Formula	Space group	Case	Theory	Remark	Result
Ag7Al	No. 225	-	r2SCAN+SOC	doubtful	density of states within about 0.4 eV of the Fermi level 0.233 states/eV per atom
(110) Mo2C surface	No. 58	10.4 Å film	N12	-	density of states within about 0.2 eV of the Fermi level 0.665 states/eV per atom